{"compound": "As2MnO8Zn2", "space_group": "P-1, No. 2", "method": "r2SCAN+U", "V/N [Å³ per atom]": 12.4}
{"compound": "CeGa3Pd", "space_group": "Cmcm, No. 63", "method": "r²SCAN", "V/N [Å³ per atom]": 19.3}
{"compound": "LaMo2O8Sr", "space_group": "I-4, No. 82", "method": "r2SCAN+U", "V/N [Å³ per atom]": 14.4}
{"compound": "GaLa2NiO6", "space_group": "C2/m, No. 12", "method": "r2SCAN+U", "V/N [Å³ per atom]": 11.7}